Task: estimate the r2SCAN+rVV10 result for Ba₂TiO₄(10-1) covered by Si(110).
Answer: work of interfacial separation 1.72 J/m^2, shortest interatomic distance across the interface 1.70 Å and interface dipole potential 2.76 eV